GGA-PBEsol gives Sr2NiO4 in #139 (without spin polarization) a density of states within about 0.4 eV of the Fermi energy of 1.131 states/eV per atom and an E − E(FM start) of 11.36 meV per Ni atom.